## Si2N2O (Cmc21), Bi on Si's site, charge 0, spin 1/2, about C1 symmetry, nucleus: Bi with 1 O at 2.10 Å and 3 N at 2.10 to 2.12 Å, part of the defect, 2.1 Å from the atom with the most spin
PBEsol on HSE06 geometries results
remark: the isotropic part lacks core polarization
isotropic ²⁰⁹Bi hyperfine coupling a: 17572 MHz
axial ²⁰⁹Bi hyperfine coupling b (A∥ = a + 2b): 54.0 MHz